formula & symmetry & functional & modulus of rigidity (G) [GPa] & Young's modulus (Y) [GPa] \\
\hline
Ca2 Ge3 O8 & #167 & r2SCAN & 73 & 184 \\
Al1 B1 Nb1 & #63 & r2SCAN & 133 & 324 \\
As4 K1 Rh6 & #187 & LDA & 76 & 201 \\
YSc22MoSe24S24 & P1 & r2SCAN & 30 & 76 \\